We ran HSE06 ΔSCF on a Zn atom (bonded to 5 O at 1.94 to 2.29 Å; 3.4 Å from the defect's centre; 0.5 Å into the amorphous InGaZnO4 from the interface) at C on O's site with added H (charge +5; 2.7 Å into the amorphous InGaZnO4 from the interface) in a stack of amorphous Al2O3 on amorphous InGaZnO4 (remark: atoms' shifts narrowly missed their lab check; one small model of the interface; includes a wider rearrangement of the stack; atoms move off their sites) and found that its Zn 2p binding energy shift relative to the average inside the defect-free amorphous InGaZnO4 is 1.68 eV.
When an isolated Cr atom on 2×1-reconstructed Si(100) with each dimer atom capped by one Cl is calculated with transition-state theory on rev-vdW-DF2 with r2SCAN+rVV10's prefactor (remark: the same calculation in r2SCAN+rVV10 missed its lab check on barriers; the adatom is metastable, as it's lower once it enters or rearranges the surface), the single-path hopping rate in the most favourable direction at 25 °C is 2.5e+09 s⁻¹, the single-path hopping rate in the most favourable direction at 100 °C is 8e+09 s⁻¹ and the single-path hopping rate in the most favourable direction at 250 °C is 3.1e+10 s⁻¹.